Calculated properties

[rev-vdW-DF2] conversion of adsorbed MoF6 and adsorbed hydrogen into adsorbed MoF5 and adsorbed HF on Mo(110) (remark: this method puts whole depositions too far uphill; an adsorbed state has a lower form, perhaps behind a barrier): reaction energy for separately adsorbed reactants and products = -0.20 eV
[r2SCAN+rVV10] bare Ru(0001), reaction Ru(acac)2(CO)2 → Ru(acac)2(CO)* + CO* (Ru(acac)2(CO)2 = bis(acetylacetonato)dicarbonylruthenium), 1.57 nm² cell (remark: not checked against measurements): energy change from isolated reactants to adsorbed products, surface annealed = -4.27 eV
[rev-vdW-DF2] the reaction CH3CH2CH2CH2* → CH3CH2CHCH2* + H* on Rh(211) (remark: not checked against measurements): reaction energy for separately adsorbed reactants and products = -0.52 eV
[rev-vdW-DF2//r2SCAN+rVV10] Si(100)-(2×1):H with one H on each dimer atom, etch step (*Si)2(*SiH)SiH + H(g) → (*Si)2SiH2 + *SiH• (H• breaking the Si-Si dimer bond), 1.18 nm^2 surface supercell (remark: not checked against measurements): E(product) − E(separated reactants) = -1.36 eV
[RPBE//rev-vdW-DF2] CHNH* → CH* + NH* on Si-terminated RhSi(011) (MnP type, lattice parameters b < a < c) (remark: not checked against measurements): reaction energy for separately adsorbed reactants and products = 1.33 eV
[optB88-vdW//r2SCAN+rVV10] bare copper(111), reaction [C2H3O2]* + AlMe2(OiPr) → Me* + [C2H3O2]AlMe(OiPr)* (AlMe2(OiPr) = isopropoxodimethylaluminium) at a full inhibitor layer of acetic acid (bound by AcOH → C2H3O2* + ½ H2; 6.7 per nm²), simulation cell cross-section 1.48 nm² (remark: not checked against measurements; a chelated product may be lower): E(adsorbed products) − E(separated reactants) = -1.93 eV
[optB88-vdW//r2SCAN+rVV10] β-Si3N4(0001) with 6.0 OH and 6.0 NH per nm², reaction O-[C4H12NSi]* + MoO2Cl2 → O-MoOCl2(O[C4H12NSi])* at a full inhibitor layer of bis(dimethylamino)dimethylsilane (bound by SiMe2(NMe2)2 + H* → SiC4H12N* + C2H7N; 2.0 per nm²), 1.50 nm² cell (remark: not checked against measurements; the slab has a lower form): E(adsorbed products) − E(separated reactants) = -0.54 eV
[r2SCAN+rVV10//rev-vdW-DF2] step c-[CH2CH2CH2CHCH2CH2CHCH](ad) → cod(ad) + H(ad) on the (211) facet of Ir, cod: 1,5-cyclooctadiene (remark: not checked against measurements): reaction energy for separately adsorbed reactants and products = -0.83 eV
[optB88-vdW//rev-vdW-DF2] decomposition CH2* → CH* + H* over Al-terminated γ-TiAl(110) (remark: not checked against measurements): reaction energy for separately adsorbed reactants and products = -0.39 eV
[rev-vdW-DF2//r2SCAN+rVV10] amorphous SiO2 with 4.1 OH per nm², reaction O-H* + Ru(cymene)(chd) → O-Ru(cymene)(chd·H)* (Ru(cymene)(chd) = (1,3-cyclohexadiene)(p-cymene)ruthenium), 1.45 nm² cell (remark: not checked against measurements; one patch of a glass that a learned potential made; the slab has a lower form): E(adsorbed products) − E(separated reactants) = -1.03 eV
[rev-vdW-DF2] reaction of adsorbed Mo(NH2)F5 to form adsorbed Mo(HF)(NH)F4 at the molybdenum/nitrogen-terminated (001) face of beta-phase Mo2N (remark: this method puts whole depositions too far uphill; a bond is so stretched that an adsorbate may be little more than its pieces): reaction energy for separately adsorbed reactants and products = 1.09 eV
[RPBE//r2SCAN+rVV10] strained Si0.5Ge0.5(001)-(2×1):H, lattice-matched in plane to Si (−2.0%), with the reaction site excluded from the H coverage, reaction Ge2H6(g) → GeH3* + GeH3* (dissociative adsorption) at the two atoms of one dimer (bare Ge and bare Ge), periodic surface cell, 2.36 nm² (remark: not checked against measurements; one random arrangement of the alloy; other bonds change too; the product isn't quite the equation's): energy of the product relative to the separated reactants = 0.10 eV
[rev-vdW-DF2 on r2SCAN+rVV10 geometries] Si27C18O45H54 supercell representing low-k OSG (SiCOH) with 2 terminal methyls per 3 Si, reaction Si-CH3 + HBr → Si-Br + CH4 of one molecule with one Si-CH3 bond, for one 1.85 Å Si–C bond selected for low product energy, attacked Si coordinated by 3 O and 1 C, leaving C by 3 H and 1 Si, at 111°, 111° and 111° to the breaking bond (remark: the same calculation in r2SCAN+rVV10 missed its lab check on reaction energies; the glass is a bond-switching model): ΔE_r (free gas + empty glass → reacted glass + free gaseous byproduct, < 0 if favorable) = -1.04 eV
[RPBE//r2SCAN+rVV10] pristine TiN(100), reaction Ru(EtCp)2 → C14H17Ru* + H* (by C-H scission, on the surface's metal atoms; Ru(EtCp)2 = bis(ethylcyclopentadienyl)ruthenium), simulation cell cross-section 1.16 nm² (remark: not checked against measurements): energy change from isolated reactants to adsorbed products, surface annealed = 1.69 eV
[rev-vdW-DF2] dissociation of adsorbed CH3CCHC(CH2)O into CH3CCHCCH2* and O* on Si-terminated NiSi2(111) (remark: not checked against measurements): reaction energy for separately adsorbed reactants and products = 0.13 eV
[optB88-vdW//rev-vdW-DF2] CHCHC(a) → C2H2(a) + C(a), NiSi(111), Ni/Si termination (remark: not checked against measurements; the surface itself rearranges): reaction energy for separately adsorbed reactants and products = 0.31 eV
[optB88-vdW//rev-vdW-DF2] formation of cyclo[CH2CHCHCHCHCH]* and H* from 1,3-cyclohexadiene adsorbed on W(110), chd: 1,3-cyclohexadiene (remark: not checked against measurements): reaction energy for separately adsorbed reactants and products = -0.53 eV
[RPBE//r2SCAN+rVV10] H-covered Si(001)-2×1, with one P atom in the nearest like top site that isn't bonded to the site, reaction H* + H* → H2(g) (recombinative desorption) at neighbouring atoms of two dimers in one row (Si-H and Si-H), bare P (no H), cell area 2.36 nm² (remark: not checked against measurements): ΔE_rxn (separated products) = 2.09 eV, E_rxn, adsorbed final state, no desorption = 2.10 eV, ΔE_des of the gaseous product = -0.02 eV
[RPBE//r2SCAN+rVV10] clean Si0.75Ge0.25(001)-(2×1) with a_in-plane = a_Si (ε = −1.0%), reaction P (adatom) + Si (top layer) → P (top layer) + Si (adatom) (an adatom's exchange into the top layer), periodic surface cell, 2.36 nm² (remark: not checked against measurements; one random arrangement of the alloy): ΔE_rxn = 0.11 eV, reaction energy to the product, at the best site found = 0.15 eV
[rev-vdW-DF2] elementary step Al(C2H5)3* + ScCl3* → Al(C2H5)3Cl* + ScCl2* on Al/Sc-terminated Al3Sc(111) (remark: this method puts whole depositions too far uphill): reaction energy for separately adsorbed reactants and products = 1.12 eV
[optB88-vdW//rev-vdW-DF2] elementary step SiH3I* → SiH2I* + H* on the Si-terminated (210) surface of TiSi (cell with b < c < a) (remark: not checked against measurements): reaction energy for separately adsorbed reactants and products = 0.03 eV
[HSE06-D3(BJ)//r2SCAN+rVV10] H-terminated Ge(110) except at the reaction site, reaction SiH3* + H* → SiH2* + H2(g) (elimination from an adsorbed fragment; the group's H leaves with the other site's H) at two bonded surface atoms (Ge-SiH3 and Ge-H), periodic surface cell, 1.36 nm² (remark: not checked against measurements; other bonds change too): ΔE_rxn (separated products) = 1.69 eV, E_rxn, adsorbed final state, no desorption = 1.62 eV, ΔE_des of the gaseous product = 0.08 eV
[rev-vdW-DF2//r2SCAN+rVV10] W native oxide, modeled as a-WO3 with 4.1 OH/nm², reaction O-H* + MoO2Cl2 → O-MoO2Cl* + HCl at a full inhibitor layer of (dimethylamino)trimethylsilane (bound by SiMe3(NMe2) + H* → SiC3H9* + C2H7N; 2.7 per nm²), simulation cell cross-section 1.46 nm² (remark: not checked against measurements; one patch of a glass that a learned potential made): ΔE_r for non-interacting reactants going to non-interacting products = 1.70 eV
[RPBE//rev-vdW-DF2] SiF2N(CH3)2(a) → N(CH3)2(a) + SiF2(a) at the Si-terminated WSi2(112) surface, tetragonal polymorph (remark: not checked against measurements): reaction energy for separately adsorbed reactants and products = 0.11 eV
[optB88-vdW//rev-vdW-DF2] the reaction CHCC* → CH* + C2* on Al-terminated Al3Ta(110) (remark: not checked against measurements): reaction energy for separately adsorbed reactants and products = 1.29 eV
[HSE06-D3(BJ)//r2SCAN+rVV10] bare MgO(100), ligand transfer O* + CCl4 → O-CCl3* + Cl*, which hands Cl to a top Mg atom (originally bonded to 5 O), 1.41 nm² cell (remark: not checked against measurements; the ligand ends on another atom): E(product) − E(separated reactants) = -1.73 eV